Calculated properties

With r2SCAN, we obtain for V5P3 in P63/mcm an imaginary dielectric function ε_2 (interband only) at 3 eV of 13 and an imaginary dielectric function ε_2 (interband only) at 5 eV of 10. Calculations on Al₅Co₄Pt in P4/mmm with r2SCAN yield a volume dependence of the magnetic moment, ∂ln m/∂ln V of 2.42 and a bulk modulus (K) of 183 GPa.